Calculated properties

Task: estimate the PBEsol result for CaSn2Sb2 (I4/mmm, no. 139) (at 4 gigapascals).
Answer: volume 27.4 Å³ per atom